Computed values

| Crystal | System | Method | Remark | C 1s XPS binding energy referred to the vacuum level of the surface before adsorption and calibrated to a single measured peak [eV] |
|---|---|---|---|---|
| SiO2(101) (α-cristobalite, single SiOH: 4.9 nm⁻²) | C atom (in C3H8Si; bonded to 2 H and Si) of the adsorbed product of the step O-SiMe3* + H → O-SiMe2(CH2)* + H2 (earlier: SiMe3(NMe2) binds at O-H and loses NMe2 as HNMe2), coverage 0.61 per nm² | r2SCAN ΔSCF on r2SCAN+rVV10 geometries | its lab check passed, but had no case like this; the product may have lower forms; less sure, as electrons probably drifted into a level that the hole pulls down; about the mean of a spin-split line | 290.27 |